Task: estimate the GGA-PBEsol result for the (001) surface of YRuSn2 [Cmcm] (7.4 Å film).
Answer: calculated energy gap 0.00 eV

Task: estimate the HSE result for orthorhombic ZnCd₄S₄Se(010) surface [Imm2, No. 44] (t_film = 8.1 Å).
Answer: calculated energy gap 2.47 eV

Q: What does GGA-PBEsol give for Al3GaSb4 [P-43m]?
A: The calculated energy gap is 0.42 eV.

Q: What does HSE give for rhombohedral Ge₄C [R-3m, No. 166]?
A: The calculated energy gap is 0.00 eV.

Task: estimate the HSEsol result for tetragonal WFe₅Si₄ [P4/mmm, No. 123].
Answer: calculated energy gap 0.00 eV

Task: estimate the HSE result for the (10-10) surface of Mg3Ir2RhIn3 [P-62m] (13.2 Å film).
Answer: calculated energy gap 0.00 eV

Q: What does HSE give for the (11-20) surface of SrPtWO6 [P312] (10.5 Å film) (remark: doubtful: a missing or small moment may come from starting with too little spin, or none)?
A: The calculated energy gap is 1.68 eV.

Task: estimate the N12 result for triclinic LiC₂HO₂(010) surface [P-1, No. 2] (t_film = 9.4 Å).
Answer: calculated energy gap 3.26 eV

Q: What does HSE give for monoclinic Zn₆HgCdTeSe₇ [Cm, No. 8]?
A: The calculated energy gap is 1.46 eV.

Q: What does GGA-PBEsol give for monoclinic ordered Rb₀.₂K₀.₈F(100) surface [C2/m, No. 12] (t_film = 11.0 Å)?
A: The calculated energy gap is 3.99 eV.

Q: What does r2SCAN+rVV10 give for tetragonal NiMg₅(110) surface [P4/mmm, No. 123] (t_film = 4.4 Å)?
A: The calculated energy gap is 0.00 eV.

Task: estimate the GGA-PBEsol result for hexagonal Pt₃Cr(0001) surface [P6₃/mmc, No. 194] (t_film = 6.7 Å).
Answer: calculated energy gap 0.00 eV